Calculated properties

Formula & Space group & Functional & Remark & ΔE vs. I$\bar{4}$ order [meV atom⁻¹] \\
\hline
In$_{2}$GaAlN$_{4}$ & Aem2, #39 & SevenNet-0 (machine-learned potential) & - & 5.861 \\
MgAg$_{2}$SiTe$_{4}$ & Ama2, #40 & DFT (PBEsol) & - & 96.73 \\
InGaAl2N4 & I-42m & DFT (PBE) & - & 8.486 \\
HgGa$_{2}$S$_{4}$ & Aem2, #39 & DFT (PBE) & doubtful: it includes the strain energy of another functional's geometry & 20.75 \\
ZnAl$_{2}$Se$_{4}$ & Ama2, #40 & HSEsol & doubtful: it includes the strain energy of another functional's geometry & 20.97 \\
Ag$_{2}$CdGeSe$_{4}$ & Aem2, #39 & PBEsol0 & doubtful: it includes the strain energy of another functional's geometry & 8.345 \\
In$_{4}$PAsSb$_{2}$ & Ama2, #40 & DFT-LDA & - & 7.921 \\
Sn$_{2}$Ge$_{5}$Si & Ama2, #40 & GFN1-xTB (tight binding) & - & 16.51 \\
Ag$_{2}$GaAlS$_{4}$ & Ama2, #40 & DFT (PBE) & - & 92.27 \\
GaAl$_{2}$BN$_{4}$ & I$\bar{4}$2m, #121 & PET-OMat-S (machine-learned potential) & - & -23.87 \\
MgAg$_{2}$SiS$_{4}$ & Aem2, #39 & DFT (PBEsol) & - & 11.29 \\